Computed values

r2SCAN+rVV10 predicts that the reaction Ge2H6(g) → Ge2H5* + H* (dissociative adsorption) at two top atoms that surface each other across a trough (bare Si and bare Si) on otherwise H-terminated Si(110) (1.25 nm² cell) (remark: not checked against measurements) has an adsorption energy of the reactant before it reacts (negative values mean binding) of -0.31 eV and an E(product) − E(separated reactants) of -2.64 eV.
rev-vdW-DF2//r2SCAN+rVV10 predicts that the etch step (*O)2SiF2 + FNO(g) → (*O)SiF3 + *ONO (FNO breaking the Si-O back bond; once the site has reacted with 1 HF) on F-terminated α-cristobalite SiO$_2$(101) (4.9 F nm⁻²) (1.63 nm² cell) (remark: not checked against measurements) has a ΔE$_{ads}$ prior to reaction (< 0 when bound) of -0.15 eV, an energy change on forming the product from the separated reactants of -0.17 eV and an energy of reaction from isolated reactants to product at the most favorable site sampled of -0.28 eV.